We ran LAK on r2SCAN geometries on an O atom (neighbours Zn at 1.99 Å (which has 4 O), In at 2.17 Å (6 O), In at 2.25 Å (6 O), In at 2.27 Å (6 O); 2.47 Å from the defect) at interstitial H (charge 0; as H on metal; nearest metals Zn at 1.8 Å, Zn at 1.9 Å, In at 2.5 Å, Ga at 2.8 Å and Zn at 3.4 Å) in amorphous InGaZnO4 (cooled at 3 K/ps) (remark: a learned potential made the glass; the structure isn't a minimum in HSE06; this form is never the stable one in HSE06) and found that its local s spin magnetization inside the PAW sphere is 0.003 electrons and its atomic p spin population (PAW sphere) is 0.072 electrons.